Simulation summary

γ-CuBr [F-43m], I replacing Br, 1/16 substitution by PBE0 → calculated largest E_g near the Fermi energy 2.884 eV, calculated gap between the highest occupied and lowest unoccupied levels 2.884 eV [measured: undoped CuBr (F-43m): band gap 2.94 eV (298 K)]
Zr₄MnAl₇ [Amm2] by PBEsol → ρ 4.934 g/cm³, avg. NN distance r_NN 2.700 Å, a-axis length 8.623 Å, unit-cell edge length b 5.254 Å, unit-cell parameter c 9.044 Å, mean bond length at the Mn site for 6-fold coordination 2.593 Å